Computed values

| formula | system | functional | remark | solute binding energy relative to a substitutional site in bulk Cu, negative if bound [eV] |
|---|---|---|---|---|
| Ru solute at the Σ13 (510)/[001] symmetrical tilt grain boundary of fcc Cu | substituting for Cu 1.9 Å from the boundary plane, one solute atom per 0.98 nm² | DFT-r2SCAN | this method missed its lab check | 0.01 |